At the PBEsol level, FeCu2Au (R-3m) shows a volume of 13.2 Å³/atom.
At the PBEsol level, InPt4Mn3 (I4/mmm) (remark: not the ground state) shows a density of states within about 0.2 eV of the Fermi level of 0.331 states/eV per atom, a spin polarisation near the Fermi level of -2.17 % and a largest spin moment on one atom of 3.802 μB.
At the PBEsol level, Pd3Au (Cmmm) (at a pressure of 3 GPa) shows a theoretical band gap of 0.00 eV.
According to r²SCAN+D3(BJ), Re2Mo2S7Se (P3m1) (at a pressure of 1.5 GPa) has a volume of 17.6 Å³/atom.